Calculated properties

When ZnCdTaN3 (C2/m) is calculated with GGA-PBEsol, the mean interatomic distance between cadmium and its 6 nearest neighbouring atoms is 2.413 angstrom and the mean interatomic distance between zinc and its 6 nearest neighbouring atoms is 2.291 angstrom. When tetragonal Ni4Pd(110) (No. 139) (film thickness 9.0 Å) is calculated with HSE06 hybrid DFT (remark: doubtful), the WF is 4.55 eV. When rhombohedral Co3FeN (No. 166) is calculated with N12, the near-Fermi-level density of states (DOS, window half-width ≈ 0.4 eV) is 1.022 states/eV per atom, the spin polarization near the Fermi level is -66.04 % and the maximum spin magnetic moment on a single atom is 2.971 μ_B. When tetragonal NiPd9Ta2 (No. 123) is calculated with GGA-PBEsol, the near-Fermi-level density of states (DOS, window half-width ≈ 0.4 eV) is 0.677 states/eV per atom, the spin polarization near the Fermi level is -27.60 % and the maximum spin magnetic moment on a single atom is 0.481 μ_B.